Simulation summary

Compound	Case	Functional	Remark	Core-level C 1s binding energy (from the vacuum level of the adsorbate-free surface, calibrated to one measured line) [eV]
clean m-HfO$_{2}$($\bar{1}$11)	C atom (bonded to H and 2 C, and to Hf of the surface; one of 3 alike) of intact adsorbed MgCp2, adsorbate coverage of 0.76 per nm²	r2SCAN ΔSCF on r2SCAN+rVV10 geometries	its lab check passed, but had no case like this; partly dissociated, with a bond stretched by over 18%	289.13
OH-terminated α-cristobalite SiO$_{2}$(101) bearing 4.9 single Si–OH groups per square nanometer	C atom (in C2H7NSSb; bonded to 3 H and N; one of 2 alike) of the adsorbed product of the step O-Sb(NMe2)2* + H2S → O-Sb(NMe2)(SH)* + HNMe2 (earlier: Sb(NMe2)3 binds at O-H and loses NMe2 as HNMe2), adsorbate coverage of 0.61 per nm²	PBEsol ΔSCF on r2SCAN+rVV10 geometries	its lab check passed, but had no case like this; the product may have lower forms; less sure, as electrons probably drifted into a level that the hole pulls down	291.46